zincblende ZnS (F-43m, #216) | DFT-PBEsol (remark: doubtful: the k-mesh, or the interpolation on it, may be too coarse) | ΔE relative to P63mc (form 1): -1.14 meV per atom